First-principles data

At the transition-state theory on r²SCAN on r²SCAN+rVV10 geometries level, one HF molecule in amorphous GeS2 (remark: not checked against measurements; a learned potential made the glass; uncertain by an order of magnitude or more; a real film may be far more permeable) shows a 5-cell median of log₁₀ permeability at 200 °C in the dilute limit, with permeability in mol·m/(m²·s·Pa) of -15.5 and a 5-cell median of log₁₀ permeability at 400 °C in the dilute limit, with permeability in mol·m/(m²·s·Pa) of -15.2.